First-principles data

1. amorphous SiO2 with 4.1 OH per nm², reaction [C5H7O2]* + MoO2Cl2 → Cl* + [C5H7O2]MoO2Cl* at a full inhibitor layer of acetylacetone (enol) (bound by Hacac → C5H7O2* + H*; 0.7 per nm²), 1.45 nm² cell: r²SCAN+rVV10 (remark: not checked against measurements; one patch of a glass that a learned potential made; the slab has a lower form) transition-state energy (relative to the separated reactants) 0.49 eV, activation barrier (from the adsorbed state) 1.42 eV, reaction energy (from the separated reactants to the adsorbed products) 0.47 eV
2. pristine Ru(0001), reaction RuCpEt(CO)2 → C9H9O2Ru* + H* (by C-H scission; RuCpEt(CO)2 = dicarbonyl(cyclopentadienyl)(ethyl)ruthenium) at a full inhibitor layer of acetic acid (bound by AcOH → C2H3O2* + ½ H2; 7.6 per nm²), less one molecule per cell,, surface cell area 1.57 nm²: rev-vdW-DF2//r²SCAN+rVV10 (remark: not checked against measurements) transition-state energy (relative to the separated reactants) 0.94 eV, activation barrier (from the adsorbed state) 1.37 eV, shift of the transition-state energy by the inhibitor (inhibited less uninhibited surface, each at its best site) 3.46 eV
3. OH-terminated amorphous HfO2 (6.7 OH nm⁻²), reaction O-[C3H7Cl2Si]* + HfCp(NMe2)3 → O-Hf(C5H5)(NMe2)2* + [C3H7Cl2Si]NMe2 (HfCp(NMe2)3 = (cyclopentadienyl)tris(dimethylamido)hafnium) at a full inhibitor layer of trichloro(propyl)silane (bound by Si(nPr)Cl3 + H* → SiC3H7Cl2* + HCl; 2.5 per nm²), surface cell area 1.19 nm²: rev-vdW-DF2//r²SCAN+rVV10 (remark: not checked against measurements; from a constrained structure, not a true saddle; one patch of a glass that a learned potential made) transition-state energy (relative to the separated reactants) 2.94 eV, activation barrier (from the adsorbed state) 3.67 eV
4. bare Mo(110), reaction [C4H9S]* + HfCl4 → Cl* + [C4H9S]HfCl3* at a full inhibitor layer of butanethiol (bound by BuSH → C4H9S* + ½ H2; 5.9 per nm²), less one molecule per cell,, 1.54 nm² cell: optB88-vdW//r²SCAN+rVV10 (remark: not checked against measurements; the top may be a constrained point on the way into the layer) transition-state energy (relative to the separated reactants) 1.19 eV
5. clean TiN(100), reaction MoO2Cl2 → MoO2Cl* + Cl* at a full inhibitor layer of acetylacetone (enol) (bound by Hacac → C5H7O2* + ½ H2; 3.4 per nm²), less one molecule per cell,, surface cell area 1.78 nm²: rev-vdW-DF2//r²SCAN+rVV10 (remark: not checked against measurements; its electronic state is in doubt; the top may be a constrained point on the way into the layer) transition-state energy (relative to the separated reactants) -0.62 eV, shift of the transition-state energy by the inhibitor (inhibited less uninhibited surface, each at its best site) 2.63 eV
6. bare W(110), reaction MoCl5 → MoCl4* + Cl* at a full inhibitor layer of C6H6 (bound by C6H6 → C6H5* + ½ H2; 2.7 per nm²), 1.48 nm² cell: rev-vdW-DF2//r²SCAN+rVV10 (remark: not checked against measurements; the inhibitors move aside, over an unknown barrier; the top may be a constrained point on the way into the layer) transition-state energy (relative to the separated reactants) -0.14 eV, shift of the transition-state energy by the inhibitor (inhibited less uninhibited surface, each at its best site) 6.00 eV
7. fluorine-functionalized amorphous Al2O3 at a coverage of 7.2 F/nm², reaction HfCl4 → HfCl3* + Cl*, surface cell area 1.11 nm²: ωB97M-V//r²SCAN+rVV10 (remark: r2SCAN+rVV10 missed its lab check on barriers; an unconfirmed saddle; one patch of a glass that a learned potential made; the slab has a lower form) transition-state energy (relative to the separated reactants) -1.51 eV
8. pristine Cu(111), reaction MoCl5 → MoCl4* + Cl* at a full inhibitor layer of butanethiol (bound by BuSH → C4H9S* + ½ H2; 6.1 per nm²), less one molecule per cell,, surface cell area 1.48 nm²: rev-vdW-DF2//r²SCAN+rVV10 (remark: not checked against measurements; includes a rearrangement of the surface; the inhibitors move aside, over an unknown barrier; the top may be a constrained point on the way into the layer) transition-state energy (relative to the separated reactants) -0.64 eV, shift of the transition-state energy by the inhibitor (inhibited less uninhibited surface, each at its best site) 1.75 eV